We ran HSE06 on Sn_Si in orthorhombic Si2CN4 in Aea2 (remark: the host's gap may be too narrow) and found that its transition level above valence band (0/-2) is 3.73 eV and its transition level below conduction band (0/-2) is 2.06 eV.